Task: estimate the AM05 result for AgAuNiSn (space group #156) (at a pressure of 2.5 GPa).
Answer: N(E) within ~0.2 eV of E_F 0.397 states/eV per atom and mean Fermi velocity ⟨v_F⟩ 5.887 10⁵ m/s

Q: What does PBEsol give for ordered PbMnS0.5Te1.5 (space group #12) (at the lattice parameters of Pb2Cd2STe3)?
A: The magnetic moment is 1.25 μ_B/atom.

Task: estimate the M08-HX result for NaBaLaBr6 (space group #143) ((0001) plane strained biaxially by +0.5%).
Answer: computed E_gap 7.15 eV

Q: What does PET-OMat-S (machine-learned potential) give for CrWNi10 (space group #8) (remark: without LO-TO splitting)?
A: The maximum zone-center phonon frequency (no LO-TO splitting) is 286 1/cm.

Q: What does HSE06 give for YAuSnS3 (space group Cmcm)?
A: The computed direct band gap is 1.489 eV.

Task: estimate the PET-OMat-S+D3(BJ) (machine-learned potential) result for NbSeSH (space group #160) (uniaxial [11-20] strain of -1.5%).
Answer: energy difference ΔE with respect to the unstrained lattice 2.273 meV/atom and uniaxial stress (tension positive) -3.173 GPa

Q: What does PET-OMAD-S+D3(BJ) (machine-learned potential) give for AgHf2N3 (space group #164)?
A: The lowest zone-center optical phonon frequency (negative if imaginary) is -69.82 1/cm.

Q: What does PET-OMat-S (machine-learned potential) give for Pu2InSi (space group #123) (remark: not the ground state)?
A: The ΔE_f is -0.31 eV atom⁻¹.